substitutional Cu at the Ni site 5.0 Å below the Ni/Si-terminated NiSi(010) surface, c > a > b cell setting | rev-vdW-DF2 | height of Cu above the clean surface's top atoms: -4.97 Å | displacement of Cu from the lattice site: 0.04 Å | distance from Cu to the nearest Si: 2.33 Å | distance from Cu to the nearest Ni: 2.64 Å | Bader charge of Cu: -0.25 e | largest displacement of a host atom: 0.08 Å
substitutional Cu at the Rh site 2.3 Å below the Al/Rh-terminated RhAl(110) surface | rev-vdW-DF2 | height of Cu above the clean surface's top atoms: -2.19 Å | displacement of Cu from the lattice site: 0.06 Å | distance from Cu to the nearest Al: 2.61 Å | distance from Cu to the nearest Rh: 2.86 Å | Bader charge of Cu: -0.58 e | largest displacement of a host atom: 0.12 Å
Al-terminated Al$_{3}$Ta(110) slab with Cu substituted at one Al site 5.3 Å below the surface | rev-vdW-DF2 | height of Cu above the clean surface's top atoms: -5.38 Å | displacement of Cu from the lattice site: 0.04 Å | distance from Cu to the nearest Al: 2.62 Å | distance from Cu to the nearest Ta: 2.89 Å | Bader charge of Cu: -0.88 e | largest displacement of a host atom: 0.12 Å
Cu in place of one Si atom in the top plane of the Co/Si-terminated CoSi2(110) surface | rev-vdW-DF2 | height of Cu above the clean surface's top atoms: 0.09 Å | displacement of Cu from the lattice site: 0.15 Å | distance from Cu to the nearest Co: 2.37 Å | distance from Cu to the nearest Si: 2.58 Å | Bader charge of Cu: 0.05 e | largest displacement of a host atom: 0.17 Å